DFT results

formula	symmetry	system	functional	remark	result	experiment
rhombohedral O$_3$SrTi	No. 148	+1.5% biaxial strain in the (10-10) plane	r2SCAN meta-GGA	-	c 16.08 angstrom; density ρ 4.525 g/cc; mean distance to the closest neighbouring atom 2.001 angstrom; shortest Ti nearest-neighbour distance 1.888 angstrom; maximum first-shell Ti–neighbour separation r$_{max}$ 2.108 angstrom; out-of-plane strain ε$_⊥$ for the (10$\bar{1}$0) orientation -1.153 %	unstrained O3SrTi (perovskite, cubic, Pm-3m): density = 5.116 g/cm³ (298 K, X-ray)
tetragonal BiHf$_2$KO$_6$	No. 99	-	r2SCAN meta-GGA	doubtful	c 4.150 angstrom	-
rhombohedral AgC$_2$CuF$_6$O$_6$S$_2$	No. 146	-	r2SCAN+D3(BJ)	doubtful: two programs disagree under rVV10	c 32.36 angstrom	-
rhombohedral KNbO$_3$	No. 160	+2.4% biaxial strain in the (11-20) plane	r2SCAN meta-GGA	-	c 7.152 angstrom; density ρ 4.440 g/cc; mean distance to the closest neighbouring atom 2.058 angstrom; shortest K nearest-neighbour distance 2.770 angstrom; maximum first-shell K–neighbour separation r$_{max}$ 3.013 angstrom; out-of-plane strain ε$_⊥$ for the (11$\bar{2}$0) orientation -1.312 %	unstrained KNbO3 (distorted perovskite, Amm2): density = 4.62 g/cm³